Computed values

## ordered Zr₀.₅Ti₀.₅SnS₄, atomically thin sheet, in-plane ε_xx = ε_yy = +1%
PBE results
calculated E_g (direct): 0.232 eV